Computed values

formula, symmetry, system, method, result
InGa3NAs3, "Pm, No. 6", +3% biaxial strain in the (010) plane, r2SCAN meta-GGA, longest As bond length in the first coordination shell 2.731 angstrom; out-of-plane strain ε⊥ for the (010) orientation -1.619 %
B4N2AsP, "Pm, No. 6", at 1.5 GPa, r2SCAN meta-GGA, longest As bond length in the first coordination shell 2.026 angstrom; (V − V0)/V0 -0.698 %